Calculations on antimony on the yttrium site in cubic Y$_2$O$_3$ (charge +1, spin 1/2, on the Y site with 6 O at a mean 2.28 Å, about C3 symmetry, nucleus: Y with 6 O at 2.27 to 2.31 Å, 5.3 Å from the atom with the most spin, mean of 3 alike) with hybrid DFT (HSE06) (remark: this charge is never the stable one; the isotropic part lacks core polarization) yield a ⁸⁹Y isotropic hyperfine coupling constant of -1.22 MHz and an axial component b of the ⁸⁹Y hyperfine tensor (where A∥ = a + 2b) of -0.05 MHz.
Calculations on a pair made of yttrium on the aluminum site and magnesium on the aluminum site in α-Al$_2$O$_3$ (charge +1, spin 1, about C1 symmetry, nucleus: Y with 8 O at 2.07 to 3.04 Å, part of the defect, 3.11 Å from the atom with the most spin) with DD-PBE0 on HSE06 geometries (remark: the isotropic part lacks core polarization) yield a ⁸⁹Y isotropic hyperfine coupling constant of -8.34 MHz and an axial component b of the ⁸⁹Y hyperfine tensor (where A∥ = a + 2b) of -2.09 MHz.